Computed values

DFT (r2SCAN) gives HfZrZnN (Cmcm) a magnetic moment of 0.00 μB per atom.